formula  symmetry  case  method  remark  result
K2NiF4-type Ca2SiO4  -  As replacing Si  r2SCAN with HSE06 band edges  -  (+/−) level relative to the valence band maximum 4.06 eV; (+/−) level's depth below the conduction band minimum 2.06 eV
Sr4Ta2O9  P63/m  O vacancy, site 12i at 0.08 0.35 0.6  r2SCAN with HSE06 band edges  -  (2+/+) level relative to the valence band maximum 3.31 eV; (2+/+) level's depth below the conduction band minimum 2.58 eV; (+/0) level relative to the valence band maximum 3.96 eV; (+/0) level's depth below the conduction band minimum 1.92 eV; (0/−) level relative to the valence band maximum 5.32 eV; (0/−) level's depth below the conduction band minimum 0.57 eV
Y4PS  #12  -  r2SCAN+rVV10  -  volume 26.7 Å3/atom
BaAu2Bi4  #65  -  r2SCAN+rVV10  -  volume 29.6 Å3/atom
spinel AgIn5S8  -  Mg replacing In, Wyckoff position 4c at (0.25, 0.25, 0.25), growth conditions giving the defect its lowest formation energy  r2SCAN with HSE06 band edges  further charges may be stable  E_form (EF at midgap) 0.54 eV
BeO  -  Fe migration by the interstitial mechanism, wurtzite, charge 0, unpaired electrons: 2  RPA+ on r2SCAN's orbitals  this method missed its lab check  barrier height for (0 0 1) in-plane migration 0.54 eV
α-MgPd3(0 0 1)  #139  outermost layer MgPd, subsurface 2 Pd  r2SCAN meta-GGA  -  workfunction 4.38 eV
CaLaCo4B4  #123  isolated Ti impurity  r2SCAN meta-GGA  it replaces Ca  heat of solution ΔH_sol at the solubility limit 2.81 eV; volume change ΔV -10.4 Å³ per solute atom; impurity magnetic moment 1.0 μ_B
ScFeGe(0001)  #189  outermost layer Fe3Ge2, subsurface Sc3Ge  r2SCAN meta-GGA  -  workfunction 4.79 eV
SrLaGaO4  #107  N replacing O, 4b position, fractional coordinates 0, 0.5, 0.15  DD-RSH-CAM  further charges may be stable  (0/−) level relative to the valence band maximum 2.87 eV; (0/−) level's depth below the conduction band minimum 3.06 eV
calcite-type MgCO3  -  Cl replacing O  r2SCAN with HSE06 band edges  -  (+/0) level relative to the valence band maximum 4.53 eV; (+/0) level's depth below the conduction band minimum 2.63 eV; (0/−) level relative to the valence band maximum 5.58 eV; (0/−) level's depth below the conduction band minimum 1.58 eV
MgZrZnIn(0 1 0)  #47  outermost layer MgIn, subsurface ZrZn and, on the other side, outermost layer ZrZn, subsurface MgIn  r2SCAN meta-GGA  -  surface energy averaged over both terminations 1.48 J m-2; directionally averaged mean tensile surface stress f 1.6 N/m
full-Heusler Ni2TiSn(1 0 0)  -  outermost layer 2 Ni, subsurface TiSn  r2SCAN meta-GGA  -  workfunction 4.52 eV
MgScRhO4(1 0 1)  #74  outermost layer half a plane of Sc, subsurface Mg  r2SCAN meta-GGA  -  occupied surface-state level above the bulk VBM 0.36 eV; lowest empty surface level below the bottom of the conduction band 0.13 eV; mean tensile surface stress (τ11 + τ22)/2 -1.2 N/m
HfSiO4  I41/amd  F on O's site next to interstitial H  r2SCAN meta-GGA  the host may rearrange around F_O–H_i(-2)  metastable (−/2−) level relative to the valence band maximum 5.10 eV; metastable (2−/3−) level relative to the valence band maximum 6.24 eV
GaN0.964As0.036  #216  random solid solution  r2SCAN meta-GGA  -  volume 11.7 Å3/atom